Computed values

## MoSeTe (#156), P3m1 order with 7% unlike pairs
PET-OMAD-S (machine-learned potential) results
remark: doubtful: it includes the strain energy of another functional's geometry
total-energy difference E − E(ordered P-6m2): -1.066 meV per atom